Computed values

When AgMgGaSe3(31-1) (Cm) is calculated with r²SCAN+rVV10, the γ_surf is 0.54 J/m².